First-principles data

Within r²SCAN+rVV10, Fe_3/GaN(10-10) (clean surface) (lowest-energy 3D or upright configuration) is found to have a shortest Fe-Fe distance within the cluster of 2.31 Å, a shortest distance to a surface N atom of 1.93 Å, a net Bader charge on the cluster of 0.76 e, a net Hirshfeld spin moment on the cluster of 10.0 μB and an adhesion energy against the free cluster frozen in this shape (positive if bound) of 4.61 eV.